Computed values

Crystal; Space group; Case; Functional; Remark; Electron band mass [m_e]
cubic K2SnCl6; Fm-3m; -; WC; -; 0.46
SnGeTe2; P21/m; -; rev-vdW-DF2; doubtful: the gap is so narrow that the bands may be inverted; 0.13
BaAl2ZrO6; P2_1/m, no. 11; lattice fixed to that of BaAl2TiO6; DFT (PBE); -; 0.63
Ge5SSe2Te2; Imm2, no. 44; -; revPBE; -; 0.17
MgGeN2; R-3m; -; DFT (r2SCAN); -; 0.41
ordered Cd0.75Zn0.25S; P3m1, no. 156; under biaxial strain of +1.2% in the (0001) plane; DFT (LDA); -; 0.12
potassium bromoplatinate; Fm-3m, no. 225; under 2 GPa pressure; SCAN; -; 0.33
magnesium aluminium oxide; R3m, no. 160; under biaxial strain of -1.5% in the (0001) plane; DFT (PBE); -; 0.38
lead zirconate titanate 50/50; P4/mmm, no. 123; -; DFT (PBEsol); -; 0.27
BeCd2HgS4; Pmm2, no. 25; -; WC; -; 0.14
Ba2TiSnO6; Pmm2, no. 25; +2.4% (100) biaxial strain, out-of-plane dimension fixed; DFT (PBE); -; 0.34
BaSrMg4As4; P-3m1, no. 164; -; GLLB-SC; -; 0.50
ordered SnS0.5Se0.5; P2_1/m, no. 11; -; rev-vdW-DF2; -; 0.21
Sc2TaVO8; I-4, no. 82; under biaxial strain of -1% in the (001) plane; DFT (r2SCAN); -; 3.37
cubic zirconium oxide; Fm-3m, no. 225; under 1.5 GPa pressure; DFT (PBEsol); -; 0.79
c-sodium tetrathioantimonate; -; -; GLLB-SC; -; 1.02
ZrSi2N4; Pm, no. 6; -; DFT (PBE); doubtful: the k-points may have missed a band edge, or a crossing of bands; 1.08
Zn2GaAl3O8; Cm, no. 8; -; mBJ; -; 0.39
2H-tungsten(IV) sulfide; P6_3/mmc, no. 194; under biaxial strain of -1.5% in the (0001) plane; rVV10; -; 0.51
GaYP2; P3m1, no. 156; -; DFT (PBE); -; 0.10
ordered Hf0.5Zr0.5O2; Pc, no. 7; under 7.5 GPa pressure; DFT (PBE); -; 1.49
lead scandium tantalum oxide; P4/mmm, no. 123; -; DFT (PBE); doubtful; 0.46
Cd3ZnSe4; P3m1; -; DFT (PBEsol); -; 0.06
Ga6PAs5; P3m1, no. 156; -; DFT (PBEsol); -; 0.07
W2SeTe3; P-6m2; -; rev-vdW-DF2; -; 0.58
ZnCr2O4; I41/amd; -; DFT (PBEsol); -; 0.91
Mg2Zn3O5; R3m; at 4.5 GPa; DFT (LDA); -; 0.24
Si3Ge2Sn; P3m1, no. 156; -; GLLB-SC; doubtful; 0.15
Ba2BiTaO6; Pmm2, no. 25; -; DFT (r2SCAN); -; 1.09
Sn2GeSiO8; Pmmm, no. 47; -; DFT (PBE); -; 0.21
In2AlGaSSe3; P3m1, no. 156; -; DFT (LDA); -; 0.11
SnGe3Si2N8; Pm, no. 6; uniaxial [010] strain of +1.6%; DFT (PBEsol); -; 0.30